First-principles data

As measured, WO3 (P21/c) has an electronic permittivity of 5 (300 K).
Task: estimate the r2SCAN+U result for tetragonal WO3 (P4/ncc).
Answer: electronic permittivity 5.60, lowest optical vibration -100 cm⁻¹, highest vibration at Γ, with the longitudinal shift 1079 cm⁻¹, largest principal refractive index 2.50 and largest principal Born charge of W 10.57 e

Task: estimate the HSEsol result for IrSiTe (P21/c).
Answer: electronic permittivity 14.77, lowest optical vibration at Γ 96 cm⁻¹ and highest vibration at Γ, with the longitudinal shift 494 cm⁻¹

Task: estimate the r2SCAN result for NaK₂SbSeS₃ (P2₁, no. 4).
Answer: electronic permittivity 4.12

Task: estimate the r2SCAN result for BaSb₂F₁₂ (P1̄, no. 2).
Answer: electronic permittivity 2.22

Q: What does HSE06, on the structure from r2SCAN+U give for perovskite FeYO₃?
A: The electronic permittivity is 4.97.

Q: What does r2SCAN give for Al₂SrO₄ (C2, no. 5)?
A: The electronic permittivity is 2.76.

Q: What does r2SCAN give for SrAl2O(BO3)2 (P-6)?
A: The electronic permittivity is 2.37, the lowest optical vibration at Γ is 66 cm⁻¹ and the highest vibration at Γ, with the longitudinal shift is 1413 cm⁻¹.

Task: estimate the PBEsol result for NaNbO3 (Pc).
Answer: electronic permittivity 5.47, lowest optical vibration at Γ 63 cm⁻¹, highest vibration at Γ, with the longitudinal shift 903 cm⁻¹ and mean frequency of the polar vibrations 97 cm⁻¹

Q: What does r2SCANh give for Zn₇Hg₅S₁₂ (C2, no. 5)?
A: The electronic permittivity is 6.22, the lowest optical vibration at Γ is 31 cm⁻¹ and the highest vibration at Γ, with the longitudinal shift is 336 cm⁻¹.

Task: estimate the r2SCAN result for Zn₂SiO₄ (Pnma, no. 62).
Answer: electronic permittivity 3.40, lowest optical vibration at Γ -20 cm⁻¹ and highest vibration at Γ, with the longitudinal shift 1036 cm⁻¹

Task: estimate the r2SCAN result for CaSiAs₂ (Pna2₁, no. 33).
Answer: electronic permittivity 9.40, lowest optical vibration at Γ 46 cm⁻¹, highest vibration at Γ, with the longitudinal shift 437 cm⁻¹ and mean frequency of the polar vibrations 171 cm⁻¹

Q: What does r2SCAN give for Li7I8 (C2)?
A: The electronic permittivity is 3.18.

Q: What does PBEsol give for Nb₃TaSc₄O₁₆ (Pmm2, no. 25)?
A: The electronic permittivity is 5.64, the lowest optical vibration at Γ is 57 cm⁻¹, the highest vibration at Γ, with the longitudinal shift is 817 cm⁻¹ and the mean frequency of the polar vibrations is 121 cm⁻¹.

Task: estimate the r2SCANh result for NbInO₃ (R3̄, no. 148).
Answer: electronic permittivity 5.28, lowest optical vibration at Γ 58 cm⁻¹ and highest vibration at Γ, with the longitudinal shift 789 cm⁻¹

Task: estimate the r2SCAN0 result for Lu₂Si₂O₇ (P3̄1m, no. 162).
Answer: electronic permittivity 2.61, lowest optical vibration at Γ 33 cm⁻¹ and highest vibration at Γ, with the longitudinal shift 1291 cm⁻¹

Task: estimate the HSEsol result for AlGa₂As₃ (P3m1, no. 156).
Answer: electronic permittivity 9.89, lowest optical vibration at Γ 60 cm⁻¹ and highest vibration at Γ, with the longitudinal shift 393 cm⁻¹

Task: estimate the r2SCAN result for SnTiF₆ (R3̄, no. 148).
Answer: electronic permittivity 3.07, lowest optical vibration at Γ 31 cm⁻¹, highest vibration at Γ, with the longitudinal shift 676 cm⁻¹ and mean frequency of the polar vibrations 33 cm⁻¹

Task: estimate the HSEsol result for Al₄MgTe₇ (P1, no. 1).
Answer: electronic permittivity 6.70, lowest optical vibration at Γ 46 cm⁻¹ and highest vibration at Γ, with the longitudinal shift 363 cm⁻¹

Q: What does HSE06, on the structure from r2SCAN give for Ba3Sc2IrO9 (P-3m1)?
A: The electronic permittivity is 5.27.

Q: What does r2SCAN give for SrB₂O₄ (P2₁/c, no. 14)?
A: The electronic permittivity is 2.90, the lowest optical vibration at Γ is 88 cm⁻¹ and the highest vibration at Γ, with the longitudinal shift is 1221 cm⁻¹.

When SiC (phase not stated) is measured, the electronic permittivity is 6.7 (approximate).
Task: estimate the r2SCANh result for SiC (P63/mmc).
Answer: electronic permittivity 7.61, lowest optical vibration at Γ 150 cm⁻¹ and highest vibration at Γ, with the longitudinal shift 908 cm⁻¹

Q: What does r2SCANh give for BaTi2SnO6 (R3m)?
A: The electronic permittivity is 5.66, the lowest optical vibration at Γ is 64 cm⁻¹ and the highest vibration at Γ, with the longitudinal shift is 827 cm⁻¹.

Task: estimate the r2SCAN result for La4Sc3AlO12 (P21/c).
Answer: electronic permittivity 4.58, lowest optical vibration at Γ 65 cm⁻¹, highest vibration at Γ, with the longitudinal shift 713 cm⁻¹ and mean frequency of the polar vibrations 184 cm⁻¹

Q: What does r2SCANh give for Ti₂HgO₅ (P1̄, no. 2)?
A: The electronic permittivity is 5.01, the lowest optical vibration at Γ is 40 cm⁻¹ and the highest vibration at Γ, with the longitudinal shift is 994 cm⁻¹.

Task: estimate the HSEsol result for Sn₂P₂S₆ (Cmc2₁, no. 36).
Answer: electronic permittivity 6.71, lowest optical vibration at Γ -29 cm⁻¹ and highest vibration at Γ, with the longitudinal shift 647 cm⁻¹

Task: estimate the r2SCAN result for CaBi2Te4 (R-3m).
Answer: electronic permittivity 13.91

Task: estimate the r2SCAN result for BeGaAsTe (P3m1).
Answer: electronic permittivity 8.99

Q: What does r2SCAN give for TaO(AsO4) (P212121)?
A: The electronic permittivity is 3.60, the lowest optical vibration at Γ is 42 cm⁻¹, the highest vibration at Γ, with the longitudinal shift is 1066 cm⁻¹ and the mean frequency of the polar vibrations is 205 cm⁻¹.

Task: estimate the r2SCANh result for TaIrO₄ (P2₁2₁2, no. 18).
Answer: electronic permittivity 7.15, lowest optical vibration at Γ 39 cm⁻¹ and highest vibration at Γ, with the longitudinal shift 848 cm⁻¹

When V2O5 (Pmmn) is measured, the electronic permittivity is 4.
Task: estimate the r2SCAN result for V₂O₅ (Fdd2, no. 43).
Answer: electronic permittivity 3.32, lowest optical vibration at Γ 22 cm⁻¹ and highest vibration at Γ, with the longitudinal shift 1102 cm⁻¹

Task: estimate the r2SCANh result for KHI₂ (Pnnm, no. 58).
Answer: electronic permittivity 2.77, lowest optical vibration at Γ 8 cm⁻¹ and highest vibration at Γ, with the longitudinal shift 1169 cm⁻¹

Q: What does r2SCANh give for AuAg₂Na₃S₃ (Fddd, no. 70)?
A: The electronic permittivity is 4.53, the lowest optical vibration at Γ is 18 cm⁻¹ and the highest vibration at Γ, with the longitudinal shift is 363 cm⁻¹.